Ni2MnAl in #123; DFT (PBEsol) (remark: doubtful: the cell and its end members may not have kept one structure); mixing energy relative to NiAl and NiMn in the Pm-3m structure -33.52 meV/atom